| Compound | Symmetry | System | Theory | Remark | Result |
|---|---|---|---|---|---|
| NbCu2(11-20) slab | P6/mmm, No. 191 | 4.2-Å-thick slab | HSE06 | - | work function 4.50 eV |
| Mg4CuGa | I422 | Cd substituting for Mg, 1 in 16 | PBEsol | - | density of states within about 0.4 eV of the Fermi level 0.375 states/eV per atom |
| MoRh2Al(110) slab | P4/mmm, No. 123 | 7.9-Å-thick slab | r²SCAN+D3(BJ)+SOC | - | work function 4.68 eV |
| La6In2CO | Fm-3m | Zn substituting for In, 1 in 8 | r2SCAN | doubtful | substitution energy 1.49 eV |